DFT results

crystal	case	method	remark	isotropic ¹³C hyperfine coupling a [MHz]	axial ¹³C hyperfine coupling b (A∥ = a + 2b) [MHz]	net spin on the atom (in its Voronoi cell) [electrons]
3C-carborundum	carbon interstitial (C_i), 3C polytype, charge 0, spin 1, about D2d symmetry, nucleus: C with 4 Si at 1.85 to 1.90 Å, 2.75 Å from the atom with the most spin, mean of 8 alike	PBEsol on HSE06 geometries	not a gapped ground state in this method	10.3	1.52	0.030